Simulation summary

Task: estimate the DFT-PBEsol result for the band of the O-H stretch of OH bonded to Hf (one mode per cell) at the reacting site before the step O-HfCl2(OH)* + H2O → O-HfCl(OH)2* + HCl (earlier: HfCl4 binds at O-H and loses Cl as HCl, then H2O replaces the grafted group's Cl with OH, releasing HCl) on OH-terminated α-cristobalite SiO<sub>2</sub>(101) with 4.9 single Si-OH groups per nm² (cell area 1.6 nm²) (remark: not checked against measurements; rough, from few k-points).
Answer: in-plane infrared intensity I<sub>x</sub> + I<sub>y</sub> per cell 72 km/mol

Task: estimate the r²SCAN on HSE06 geometries result for titanium replacing hafnium in zircon-type HfSiO<sub>4</sub> (charge -2, spin 1, about Cs symmetry, nucleus: O with 1 Si at 1.60 Å, 1 Hf at 2.12 Å and 1 Ti at 2.12 Å, 2.12 Å from the atom with the most spin).
Answer: ¹⁷O quadrupole coupling constant -2.52 MHz and spin-up minus spin-down electron count in the atom's Voronoi cell 0.041 electrons

Q: What does ωB97M-V/SMD//B3LYP-D4 with 12 explicit outer waters give for [Sn(H<sub>3</sub>SiO<sub>4</sub>)<sub>2</sub>(OH)<sub>2</sub>(H<sub>2</sub>O)<sub>2</sub>]⁰(aq) (octahedral, singlet, ligand bound by 2 O, protonated at O ×6; ligand, in any protonation state: silicate)?
A: The intrinsic atomic orbital charge summed over the explicit outer waters is 0.31 e.

Q: What does LAK on r²SCAN geometries give for an H atom (of a hydroxyl; nearest O at 0.994 and 1.65 Å; its O has In at 2.18 Å (which has 6 O), In at 2.21 Å (6 O), In at 2.44 Å (6 O)) at interstitial H (charge +1; as a hydroxyl; nearest metals Zn at 2.2 Å, In at 2.4 Å, In at 2.6 Å, Ga at 2.6 Å and In at 2.9 Å) in amorphous multicomponent oxide with In, Ga and Zn cations in a mole ratio of 3:1:1 (remark: such values missed their lab check, which had only other elements; a learned potential made the glass)?
A: The ²H C_Q is 0.197 MHz and the η (EFG) is 0.13.